We ran RPBE on substitutional tantalum (Ta_Co) in face-centered cubic Co and found that its solute local moment is -0.5 μB and its defect-induced magnetic moment change ΔM is -4.9 μB.